a shorted capacitor of wurtzite Al0.67Sc0.33N (0001) between Ir(111) electrodes (8 cation planes thick, ordered alloy with zigzag chains of the rarer cation, fcc Ir strained to fit the film, abrupt single-domain model, polarized from bottom to top, with one N moved from the film's outermost layer into the electrode at the top interface, one per 55 Å², neutral cell) was studied in RPBE on r2SCAN+rVV10 geometries (remark: not checked against measurements), where its film-to-electrode N transfer energy ΔE equals 3.19 eV.